At the LDA on r2SCAN+rVV10 geometries level, a shorted capacitor of polar (Pca21) Hf0.5Zr0.5O2 (111) between Pt(111) electrodes (6 cation planes thick, ordered alloy, fcc Pt strained to fit the film, abrupt single-domain model, polarization counted from cubic fluorite, with 1/2 O removed and 1/2 N added for each outermost cation at its top interface) (remark: not checked against measurements; an electrode reconstructed; such voltages were far off in lab checks, mostly with the wrong sign) shows a built-in bias Vbi (TE minus BE electron barrier, D = 0) of -0.19 V.

According to LDA on r2SCAN+rVV10 geometries, a ferroelectric Pca2_1 ZrO2(001) film sandwiched between W(110) electrodes under short-circuit conditions (8 cation planes thick, bcc W strained to fit the film, abrupt single-domain model, polarization counted from cubic fluorite, with 1/2 O removed for each outermost cation at its top interface) (remark: not checked against measurements; such voltages were far off in lab checks, mostly with the wrong sign) has a built-in bias Vbi (TE minus BE electron barrier, D = 0) of -0.31 V.

At the r2SCAN+rVV10 level, a short-circuited Pt(001)/BaTiO3(001)/Pt(001) capacitor with a tetragonal P4mm film (thickness 17 cation planes, BaO ends, fcc Pt electrodes strained to the ferroelectric, ideal sharp monodomain model, complete Pb replacement of the top interface's outermost cations) (remark: not checked against measurements; such voltages were far off in lab checks, mostly with the wrong sign) shows a built-in bias Vbi (TE minus BE electron barrier, D = 0) of -0.17 V.

At the r2SCAN+rVV10 level, the TiN/o-Hf0.5Zr0.5O2/TiN stack in short circuit ((001)-oriented Pca2_1 film, Ti-terminated (111) electrodes) (8 cation planes thick, ordered alloy, rock-salt TiN strained to fit the film, abrupt single-domain model, polarization counted from cubic fluorite, with Zr in place of all the outermost cations at its top interface) (remark: not checked against measurements; electrons in the film probably pin an interface's barrier; such voltages were far off in lab checks, mostly with the wrong sign) shows a built-in bias Vbi (TE minus BE electron barrier, D = 0) of 0.05 V.